Simulation summary

KLaTi₂O₆ (space group I4̄2m, #121) | DFT-PBEsol | volume 11.7 Å³/atom
Mg5ZnO6 (space group C2/m) | HSE03 | calculated largest Eg near the Fermi energy 4.995 eV | calculated electronic gap between occupied and empty levels 4.995 eV
Cd₃ZnTe₄ (space group P4̄3m, #215), point defect Se_Te, on 1 of 16 sublattice sites | DFT (LDA) (remark: doubtful: it includes the strain energy of another functional's geometry) | substitution energy -0.32 eV
NiWO4 (space group P2/c), (001) surface, 9.9 Å film | revPBE | conduction band minimum below the vacuum level 6.25 eV
Cd3SSeTe (space group Cm), (010) surface, 8.8 Å film | DFT-HSE06 | calculated electronic band gap 2.31 eV
GaAs (gallium(III) arsenide), (110)-oriented surface, 16.1 Å thin film | Tersoff (force field) | surface formation energy 0.92 J/m2 [observed: surface energy = 0.76 J/m² ((110) face, fracture surface energy)]
VGe3 (space group Pm-3n), neutral V vacancy, 32-atom cell | DFT-PBEsol | avg. 1NN radial relaxation around the defect (+ outward, − inward) 0.005 angstrom | largest displacement magnitude among host-lattice atoms 0.013 angstrom
Fe₂CoNiB₂ (space group Fmm2, #42), neutral point defect Va_Co, 36 atoms/cell | DFT-PBEsol | density of states within about 0.4 eV of the Fermi energy 0.906 states/eV per atom | electron spin polarization in an energy window around EF -23.22 % | total magnetization of the cell 24.98 Bohr magnetons | maximum atom-resolved spin moment 1.754 Bohr magnetons
SnSi5 (space group Imm2), (010) surface, 5.9 Å film, hydrogen-capped | DFT-PBEsol | centre-to-centre vertical distance between the film's highest and lowest atoms other than hydrogen 4.168 angstrom | smallest separation between two non-hydrogen atoms 2.339 angstrom
WSiGe (space group Cmmm) | DFT (LDA) | E_form -0.21 eV per atom
Zn₂SSe (space group R3m, #160), (112̄0)-oriented surface, 5.8 Å thin film | DFT-PBE | ionization energy 5.78 eV
BaPd₂PAs (space group P4/mmm, #123), neutral point defect Va_P, 30 atoms/cell | DFT-PBE (remark: doubtful) | density of states within about 0.4 eV of the Fermi energy 0.481 states/eV per atom
WTi₃Te₈ (space group P6̄m2, #187), point defect As_Te (site 3 of 4), on 1 of 32 sublattice sites | DFT-HSE06 (remark: doubtful) | total magnetization of the cell 1 Bohr magnetons
alpha-PbO2-type SnO2 (space group Pbcn), neutral Sn interstitial, 48-atom cell, O-rich | LAK (remark: doubtful: it includes the strain energy of another functional's geometry) | defect formation enthalpy ΔHf 15.20 eV
HfTi₂VO₈ (space group Pm, #6), neutral point defect Hf_Ti (site 2 of 2), 24 atoms/cell | WC | total magnetization of the cell 2 Bohr magnetons | maximum atom-resolved spin moment 0.965 Bohr magnetons
LiCdSn (space group P6₃/mmc, #194), point defect Zn_Sn, 8.33% Zn substitution | DFT-PBEsol | unit cell dimension a 4.774 angstrom | unit cell dimension c 6.556 angstrom | average distance from the dopant site to its 3 nearest neighbors 2.610 angstrom | volume change per atom -1.111 %